DFT results

## Mo5Si3 (I4/mcm), Mo vacancy
PBEsol results
remark: the same calculation in r2SCAN missed its lab check on diffusion in compounds; a lower path may exist
basal-plane migration energy: 4.57 eV
activation energy for diffusion in the basal plane (formation + migration), stoichiometric crystal at 300 °C: 5.73 eV

## Be-doped monoclinic HfO₂ (P21/c) with Be on 6.25% of cation sites and charge-compensating vacancies on 3.12% of O sites, stress-free, one quasi-random Hf30Be2O62 cell
LDA results
remark: not checked against measurements
one third of the trace of the optical dielectric tensor: 4.79

## (0001) LaF₃ surface, ligand transfer F* + In(CH3)3 → CH3* + InF(CH3)2, which hands CH3 to a top La atom (originally bonded to 9 F), 1.33 nm² cell
r²SCAN+rVV10 results
d_C-La (new bond, product): 2.71 Å

## SiMe3(NHSiMe3) adsorbed on a free monolayer of MoS2, with one top S in 16 missing, coverage 0.72 per nm², intact
r²SCAN+rVV10 results
remark: not checked against measurements
E_ads (negative for stable adsorption): -0.63 eV

## Al3Nb (I4/mmm), interstitial Cl, D022 structure
RPBE results
remark: not checked against measurements; may not be converged with the cell's size
defect formation energy relative to the lowest-energy Cl site at the Al-rich limit where a native defect becomes spontaneous: 4.46 eV
defect formation energy relative to the lowest-energy Cl site at the Nb-rich limit where a native defect becomes spontaneous: 2.58 eV
formation energy relative to the most stable Cl site, at the midpoint of the chemical potential range: 3.03 eV

## surface-hydroxylated m-HfO₂(-111), θ(terminal OH) = 2.3 nm⁻², θ(bridging OH) = 2.3 nm⁻², etch step *Hf + *OH + HF(g) + H2O(g) → *Hf-F + H2O(g) + H2O(g) (HF turning OH into H2O, with H2O as the proton's relay), 1.31 nm² cell
r²SCAN+rVV10 results
remark: not checked against measurements; no saddle was found; the barrier from the intact adsorbed state is unknown
ΔE‡ relative to the initial state: 0.00 eV

## amorphous multicomponent oxide with In, Ga and Zn cations in a mole ratio of 5:1:6, Zn atom (bonded to 4 O; 3.61 Å from the defect) at an O vacancy (charge +2; the missing O was bonded to 2 In and 2 Zn; nearest metals In at 2.5 Å, Zn at 2.6 Å, Zn at 2.6 Å, Zn at 2.6 Å and In at 2.7 Å)
r2SCAN results
remark: not checked against measurements; a learned potential made the glass; without the cell's charged background, about 0.2 eV higher per unit of positive charge; with the core hole its sign may differ
initial-state zinc 1s core-electron binding energy minus its mean value in the film without defects: -0.01 eV
Zn 1s binding energy shift without final-state effects, relative to the same atom in the absence of the defect: 0.16 eV

## amorphous oxide of In and Ga in the atomic ratio 1:2, Ga atom (bonded to 4 O; 3.39 Å from the defect) at interstitial H (charge +1; as a hydroxyl; nearest metals Ga at 2.3 Å, In at 2.5 Å, In at 2.5 Å, Ga at 2.7 Å and Ga at 2.9 Å)
r2SCAN results
remark: such values missed their lab check; a learned potential made the glass
⁷¹Ga QCC (C_Q): 23.2 MHz
ηQ: 0.48

## the reaction MoO2Cl2* → MoOCl2* + O* on Si-terminated tetragonal MoSi2(112) precovered with 7.3 O per nm², 1.24 nm² cell
r²SCAN+rVV10//rev-vdW-DF2 results
remark: the same calculation in rev-vdW-DF2 missed its lab check on clean surfaces' barriers; the layer has a lower arrangement that the search missed; the surface itself rearranges; may include a further rebuilding of the surface; only an estimate, as no saddle converged; the clean surface's value is doubtful
ΔEa,app (covered − clean), with gas-phase reference states: -0.62 eV

## single Hf atom on suspended single-layer 1T-ZrS₂ with one V_S in the top face
RPBE on r²SCAN+rVV10 geometries results
remark: not checked against measurements; may not be converged; a trap on the path costs more to leave; assumes that the spin changes freely
through-layer migration barrier for an atom landing on the upper face, relative to its landing site: 1.06 eV
out-of-plane diffusion barrier across the sheet from the bottom side, from the landing site: 1.67 eV

## wurtzite-structure AlN with 41.7% of its cation sites occupied by Sc, (0001) film at +3% biaxial strain, one quasi-random Al28Sc20N48 cell, single domain
PBEsol results
remark: not checked against measurements
e31: -1.24 C/m²
e15: -0.05 C/m²
thin-film piezoelectric stress constant e31,f (clamped): -24.69 C/m²

## tetragonal (P42/nmc) HfO2 with Ca on 3.12% of the cation sites and compensating vacancies on 1.56% of the O sites, clamped to the polar phase's (001) plane at 0% biaxial strain, in its own lowest orientation, one quasi-random Hf31CaO63 cell
r2SCAN results
remark: not checked against measurements; the tetragonal cell has distorted in this method
shortest edge length of the pseudo-cubic unit cell: 5.034 Å
intermediate pseudocubic lattice parameter: 5.088 Å
pseudocubic long-axis length: 5.251 Å

## SiH₂F₂(a) → SiH₂F(a) + F(a) on the Si-terminated (111) face of CoSi₂
RPBE//rev-vdW-DF2 results
Ea from the adsorbed reactant: 1.11 eV
apparent activation barrier, referenced to the gas-phase reactant: 1.20 eV

## a free-standing (110) film of 8 cation layers cut from polar orthorhombic (Pca21) ZrO2, polar axis c, with 2 H2O taken up on each face per 37 Å² cell
r²SCAN+rVV10 results
remark: this method missed its lab check
E_surf (mean of both faces, relative to the crystal and free H2O at 0 K): 0.2 J m-2
average adsorption energy E_ads per H₂O molecule, referenced to the clean slab (negative if favourable): -1.957 eV

## aqueous equilibrium [CoCl3(H2O)3]⁻ ⇌ [CoCl3(OH)]²⁻ + 2 H2O + H⁺
PBE0-D3(BJ)/SMD//B3LYP-D4 with 12 explicit outer waters results
remark: the same calculation in ωB97M-V/SMD missed its lab check; the method's mean absolute error on like measurements is 2.2 log units
ionisation constant pKa at 25 °C: 2.0

## an adlayer of CO on Si-terminated tetragonal WSi2(112), 1.24 nm² cell
optB88-vdW//rev-vdW-DF2 results
remark: not checked against measurements; at best metastable in rev-vdW-DF2; a forced packing, past saturation
average E_ads at 12.9 adsorbates/nm², negative for exothermic adsorption: -0.31 eV

## otherwise H-covered 2×1 Si(001) under an in-plane strain of +3.0%, reaction Cl* + H* → HCl(g) (recombinative desorption) at neighbouring atoms of two dimers in one row (Si-Cl and Si-H), 2.51 nm² cell
transition-state theory on HSE06-D3(BJ)//r²SCAN+rVV10 results
remark: r2SCAN+rVV10 missed its lab check on barriers; the products lie above the transition state
base-10 logarithm of the barrier-crossing rate constant in s⁻¹ at 400 °C: -7.8
base-10 logarithm of the barrier-crossing rate constant in s⁻¹ at 600 °C: -2.8
base-10 logarithm of the barrier-crossing rate constant in s⁻¹ at 800 °C: 0.3
base-10 logarithm of the barrier-crossing rate constant in s⁻¹ at 1000 °C: 2.5

## B on Se's site in free-standing monolayer InSe
HSE06 results
remark: such sites, shapes and spins missed their lab check
net spin magnetic moment (q = 0): 1 Bohr magnetons
nearest-neighbour B–In distance in charge state 0: 2.20 Å
Bader charge of the B atom in charge state 0: -0.76 e
net spin magnetic moment (q = -1): 0.0 Bohr magnetons
nearest-neighbour B–In distance in charge state -1: 2.17 Å
Bader charge of the B atom in charge state -1: -0.77 e

## rock salt Al0.67Sc0.33N with P on 8.33% of the anion sites, stress-free, one quasi-random Al32Sc16P4N44 cell
HSE06 on r²SCAN+rVV10 geometries results
remark: not checked against measurements
ΔE_VBM with respect to the wurtzite phase (aligned at anion sites): 1.24 eV
lowest unoccupied level relative to that of the wurtzite phase, aligned at the anions: -0.33 eV

## ScAl₃ (#221), Ti_Sc at the (111) APB, with a shift of 1/2[1-10]
PBEsol on r²SCAN geometries results
remark: not checked against measurements; the reference site may not be converged
E_seg at the site nearest the fault plane, negative for binding: -0.243 eV

## aqueous half-reaction [CrO2F2(OH)]⁻ + H2O + 3 H⁺ + 3 e⁻ ⇌ [CrF2(OH)2(H2O)2]⁻
PBE0-D3(BJ)/SMD//B3LYP-D4 with no outer waters results
remark: the same calculation in ωB97M-V/SMD missed its lab check; the method's mean absolute error on like measurements is 0.38 V
standard redox potential (vs. SHE): 1.43 V

## alpha-Ga₂O₃, manganese dopant on a gallium site
HSE06 results
nearest-neighbour Mn–O distance, charge state -1: 2.03 Å
distance of the Mn atom from the lattice site, charge -1: 0.12 Å

## methyl-functionalized amorphous SiO₂ (model of SiOCH) with 2.8 Si-CH₃/nm² and 1.4 OH/nm², reaction C6H15OSi* + H* → C6H16OSi at a full inhibitor layer of butyl(dimethylamino)dimethylsilane (bound by SiMe2(nBu)(NMe2) + H* → SiC6H15* + C2H7N; 0.7 per nm²), 1.45 nm² cell
ωB97M-V//r²SCAN+rVV10 results
remark: r2SCAN+rVV10 missed its lab check on layers' densities and losses; from a constrained structure, not a true saddle; one patch of a glass that a learned potential made; the products lie above the transition state; the saddle may be that of another motion; the slab may have a lower form
activation energy barrier: 5.67 eV

## Hf(OiPr)4 adsorbed on amorphous Al2O3 with 7.2 OH per nm², coverage 0.45 per nm², intact
rev-vdW-DF2//r²SCAN+rVV10 results
remark: not checked against measurements; one small patch, and a learned potential made the glass; counts from the monomer, though the vapour can be largely dimers; the surface is metastable, as it has a lower form
E_ads (negative for stable adsorption): -2.28 eV